Computed values

Compound & Symmetry & Case & experiment & Functional & Calculated electronic band gap [eV] \\
\hline
triclinic Zr$_{7}$As$_{4}$O$_{8}$ & P$\bar{1}$ & - & - & mBJ & 0.63 \\
MgZnAl4O8 & Cm & +1.5% biaxial strain in the (001) plane & - & PBE+D3 & 3.37 \\
rhombohedral MgZnO$_{2}$ & R$\bar{3}$m & - & Mg0.5Zn0.5O (alloy): band gap 4.5 eV (film, metastable solid solution) & GW (G0W0 from PBEsol) & 4.22 \\
B3 zinc(II) oxide & - & - & band gap 3.27 eV (zinc blende) & B3LYP & 2.36 \\